compound & space group & functional & remark & result \\
\hline
ScZnPO & R-3m & DFT (LDA) & - & ΔE$_f$ -1.92 eV atom⁻¹ \\
CaPbHf2O6 & Imm2 & hybrid DFT (HSE06) & - & calculated smallest valence-to-conduction band gap at the same k-point 4.669 eV \\
Cd$_3$Hg$_2$ZnS$_6$ & P3m1, No. 156 & DFT (LDA) & doubtful: the gap is so narrow that the bands may be inverted & m$_h$* (harmonic average over directions) 0.138 mₑ \\
TaCuZn$_2$ & P4/mmm, No. 123 & HISS & without LO-TO splitting & highest-frequency Γ mode without LO–TO splitting 221 1/cm \\
Zr2Pd4HgAu & Cmmm & hybrid DFT (HSE06) & - & ΔE$_f$ -0.78 eV atom⁻¹ \\
BaPt$_4$Au & P$\bar{6}$m2, No. 187 & DFT-PBEsol & - & polycrystalline P-wave velocity 3.981 km/s; transverse sound velocity v$_t$ of the polycrystalline aggregate 2.082 km/s; θ$_D$ from the mean sound velocity 258.5 K \\
ordered Mg$_{0.4}$Cd$_{0.2}$Hg$_{0.2}$Zn$_{0.2}$Se & Cm, No. 8 & SevenNet-l3i5 (machine-learned potential) & - & bulk modulus K 46 GPa \\
SrPd$_2$In & R$\bar{3}$m, No. 166 & MACE-MPA-0 (machine-learned potential) & - & bulk modulus K 45 GPa \\
Ca$_2$PtIn & P4/mmm, No. 123 & DFT-PBEsol & without LO-TO splitting & highest-frequency Γ mode without LO–TO splitting 229 1/cm \\
Zn$_2$InNO$_2$ & Cmc2$_1$, No. 36 & r2SCAN+rVV10 & doubtful: it includes the strain energy of another functional's geometry & ΔE$_f$ -1.16 eV atom⁻¹ \\
BaCuZnIn & R3m, No. 160 & PET-OMAD-S (machine-learned potential) & - & bulk modulus K 43 GPa \\
TcAgF6 & R-3 & MACE-MPA-0 (machine-learned potential) & without LO-TO splitting & highest-frequency Γ mode without LO–TO splitting 544 1/cm \\
palladium diarsenide & Pnnm, No. 58 & DFT-PBEsol & - & ΔE$_f$ -0.33 eV atom⁻¹ \\
TlHCl & I4/mmm, No. 139 & DFT-PBEsol & - & relative permittivity ε$_r$ (electronic contribution, averaged over directions) 3.469; polarization-averaged long-wavelength refractive index 1.863 \\
Al$_3$BN$_2$P$_2$ & P$\bar{4}$m2, No. 115 & DFT-PBEsol & - & bulk modulus K 151 GPa \\
Ta$_2$Ti$_4$CN$_2$ & C2, No. 5 & SevenNet-0 (machine-learned potential) & without LO-TO splitting & highest-frequency Γ mode without LO–TO splitting 553 1/cm \\